Crystal	Symmetry	System	Method	Smallest-magnitude principal value of the ¹³C hyperfine tensor [MHz]	Intermediate-magnitude principal value of the ¹³C hyperfine tensor [MHz]	¹³C hyperfine principal value Azz (largest in magnitude) [MHz]	Core spin-polarisation contribution to the ¹³C Fermi contact term [MHz]
diamond (C)	-	O-vacancy complex (Vac_C–O_C), charge 0, spin 1, about C3v symmetry, nucleus: C with 4 C at 1.49 to 1.55 Å, 1.49 Å from the atom with the most spin, mean of 3 alike	DFT-HSE06	-8.76	-10.6	-10.8	1.24
4H-SiC	P63mc, #186	interstitial Fe atom (Fe_i), 4H polytype, charge +1, spin 3/2, about C3v symmetry, nucleus: C with 4 Si at 1.89 to 1.94 Å and 1 Fe at 2.36 Å, 2.36 Å from the atom with the most spin, mean of 3 alike	DFT-HSE06	10.5	10.6	17.3	-0.82